First-principles data

HISS predicts that Fr6H2BrCl3 in Cm (+3% biaxial strain in the (100) plane) has a volume of 43.9 Å³/atom.